First-principles data

Within PBEsol on HSE06 geometries, a F-on-O substitution adjacent to a H interstitial defect (F_O–H_i) in sapphire (aluminum(III) oxide) (charge state -1, total spin 1/2, approximate point group C1) (remark: this charge is never the stable one) is found to have a summed spin population Σρ(Al) of 0.50 electrons, a summed spin population Σρ(F) of 0.07 electrons, a summed spin population Σρ(H) of 0.14 electrons and a summed spin population Σρ(O) of 0.30 electrons.